Simulation summary

* ScHfTe4 (P2/m), Zr substituting for Hf, 1 in 4: r2SCAN+D3(BJ) ΔE_sub -0.19 eV
* Ca6Al2O (C2/m), neutral Al vacancy, 36-atom cell: LDA average DOS within approximately ±0.4 eV of the Fermi level 0.699 states/eV per atom
* Ba2CuO4(001) (I4/mmm), 19.1 Å film: r²SCAN mean nearest-neighbour (NN) spacing 2.159 Å, distance between the top and bottom atomic planes of the slab 16.68 Å, shortest interatomic distance 1.885 Å
* Li5GaS4 (P21/m), I substituting for S (site 1 of 3), 1 in 16: r2SCAN+D3(BJ)-ATM cell spin magnetic moment 1 Bohr magnetons, maximum local spin moment 0.247 Bohr magnetons
* Sn2PtS2Se4 (P3m1), neutral Se vacancy (site 2 of 4), 36-atom cell, from the pure elements: rev-vdW-DF2 (remark: doubtful: it includes the strain energy of another functional's geometry) E_form 1.01 eV
* Cu2InAlS4 (I-42m), (100) surface, 10.8 Å film: r²SCAN surface energy σ 0.95 J/m^2
* La2AlSi (Amm2), (010) surface, 4.5 Å film: HISS+SOC (remark: doubtful: it includes the strain energy of another functional's geometry) surface energy σ 1.14 J/m^2
* scheelite-type yttrium orthovanadate (I4_1/a), neutral missing vanadium atom, 24-atom cell, from the pure elements: r²SCAN E_form 16.56 eV